First-principles data

optB88-vdW//rev-vdW-DF2 gives CH3CH2CHCH2/Ru(0001) (remark: the same calculation in rev-vdW-DF2 missed its lab check on binding energies) a harmonic free energy of adsorption at 10 Pa (200 °C) of -0.19 eV, a harmonic free energy of adsorption at 10 Pa (300 °C) of 0.09 eV and a harmonic free energy of adsorption at 10 Pa (400 °C) of 0.36 eV.

PBEsol ΔSCF on HSE06 geometries gives the mean line of the regular P atoms inside the InP in a stack of Al2O3/In-terminated InP(001) (remark: one small model of the interface) a core-level P 2p3/2 binding energy (from the valence band maximum of InP, calibrated to one measured line) of 128.21 eV.

r²SCAN-D4//ωB97X-D3(BJ) gives the ion-pair process e⁻ + OAc → [CO2]⁻ + [CH3]⁺ + e⁻ (gas phase) (parent molecule: the neutral radical of the acetato ligand) (remark: not checked against measurements) a thermochemical threshold energy at 0 K of 10.10 eV.

DFT-r2SCAN gives the H-C pair (H_i–C_As) in CuAu-I ordered In0.5Ga0.5As (In and Ga in alternate (001) planes (the real alloy is mostly random), charge 0, atom: Ga with 1 C at 2.00 Å and 3 As at 2.48 to 2.54 Å, 2.0 Å from the defect) a Bader charge of Ga (ground state) of 0.84 e and a change in the Bader charge of Ga (from the perfect crystal) of 0.16 e.

RPBE//r²SCAN+rVV10 predicts that the reaction EtSH → C2H5S* + H* (by C-H scission; EtSH = ethanethiol) on clean Mo(110) (1.12 nm² cell) (remark: not checked against measurements) has a reaction energy (from the separated reactants to the adsorbed products) of -0.78 eV.

r²SCAN on HSE06 geometries predicts that a Co interstitial defect (Co_i) in diamond cubic Si (charge +1, spin 1, about Td symmetry, nucleus: Si with 4 Si at 2.36 to 2.39 Å and 1 Co at 2.74 Å, 2.74 Å from the atom with the most spin, mean of 6 alike) (remark: the isotropic part lacks core polarization) has an isotropic ²⁹Si hyperfine coupling a of -7.21 MHz and an axial ²⁹Si hyperfine coupling b (A∥ = a + 2b) of -1.17 MHz.

rev-vdW-DF2 predicts that the reaction of adsorbed H2O with adsorbed O to form 2 adsorbed OH on silicon-terminated NbSi2(10-12) has a O-H distance in the transition state (breaking bond) of 1.14 Å, a H-O distance in the transition state (forming bond) of 1.32 Å, a magnitude of the transition state's imaginary frequency (rigid slab) of 347 cm-1, a net Bader charge on the adsorbate in the transition state of -1.46 e and a zero-point correction to the forward barrier of -0.07 eV.

r²SCAN-D4//ωB97X-D3(BJ) predicts that the gas-phase dissociative ionization e⁻ + AlMe2(NMe3) → AlMe(NMe3) + CH3⁺ + 2 e⁻ (remark: not checked against measurements) has a thermochemical threshold energy at 0 K of 12.57 eV.

r²SCAN+rVV10 gives monoclinic (P21/c) HfO2 with Sc on 6.25% of the cation sites and compensating vacancies on 1.56% of the O sites (clamped to the polar phase's (111) plane at 0% biaxial strain, in its own lowest orientation, one quasi-random Hf30Sc2O63 cell) (remark: the monoclinic phase is strongly distorted) a mean Bader charge of Sc of 2.12 e, a mean Bader charge of Hf of 2.73 e and a mean Bader charge of O of -1.37 e.

PW6B95-D3(BJ)//ωB97X-D3(BJ) predicts that the gas-phase reaction Hf(CH3)2Cp2 + cyclo[OSiH2OSiH2] → Hf(OSiH2OSiH2CH3)(CH3)Cp2 (second reactant: a molecular model of a siloxane ring of two Si; surface modeled: silica) (remark: not checked against measurements) has a reaction enthalpy at 298 K of -217.0 kJ/mol.

transition-state theory on rev-vdW-DF2//r²SCAN+rVV10 gives the ligand transfer F* + HBr → Br* + HF, which hands Br to a top Ca atom (originally bonded to 7 F) on CaF2(111) (1.52 nm² cell) (remark: r2SCAN+rVV10 missed its lab check on barriers; a barrierless path may exist; a higher saddle may lie on the way; the products lie above the transition state; the saddle covers only a later part of the step) a log10 of the rate of crossing the barrier in s⁻¹ (from the gas at 1 Torr, per free site, 150 °C) of 3.8, a log10 of the rate of crossing the barrier in s⁻¹ (from the gas at 1 Torr, per free site, 250 °C) of 3.5, a log10 of the rate of crossing the barrier in s⁻¹ (from the gas at 1 Torr, per free site, 350 °C) of 3.3, a log10 of the rate constant of crossing the barrier in s⁻¹ (from the start of the path, 150 °C) of 10.9, a log10 of the rate constant of crossing the barrier in s⁻¹ (from the start of the path, 250 °C) of 11.2 and a log10 of the rate constant of crossing the barrier in s⁻¹ (from the start of the path, 350 °C) of 11.4.

RPBE//PBE0-D3(BJ) gives the gas-phase reaction NH2CH2CH2NH2 → CH2CHNH2 + NH3 (remark: the same calculation in ωB97M-V missed its lab check on main-group barriers) an activation enthalpy at 298 K (one step) of 263.6 kJ/mol.

ωB97M-V//ωB97X-D3(BJ) gives gaseous Co(O2CH)2 (name: bis(formato)cobalt) an electronic energy of the doublet relative to the quartet of 0.52 eV.

RPBE on r²SCAN geometries gives Co replacing Ti at a stacking fault with (001) fault plane in TiSi2 (titanium silicide) (Fddd) (with a shift of 1/4[110], axes b < a < c) (remark: not checked against measurements) a segregation energy (on the site nearest the fault plane, negative if bound) of -0.102 eV and a segregation energy (on the lowest site near the fault, negative if bound) of -0.136 eV.

r²SCAN+rVV10 predicts that rutile TiO2 with 1 Ti replaced by Sc and 1 interstitial hydrogen in a supercell of 16 formula units (lowest arrangement found, stress-free, space group P1, the ideal rutile cell's axes a ≤ b) (remark: not checked against measurements; the rutile cell can't hold a distortion that may lower it) has a lattice constant a of 4.570 Å, a lattice constant b of 4.643 Å, a lattice constant c of 2.970 Å, a volume per formula unit of 31.50 Å³ and a largest deviation of a cell angle from 90° of 0.6 degrees.

r²SCAN+rVV10 gives NEtMe2 adsorbed on α-cristobalite SiO2(101) with 4.9 single silanols per nm² (coverage 0.61 per nm², intact) a deformation energy of the surface of 0.30 eV, a deformation energy of the adsorbate of 0.02 eV, an interaction energy of the deformed adsorbate and surface of -1.28 eV and a nonlocal dispersion term of the adsorption energy of -0.28 eV.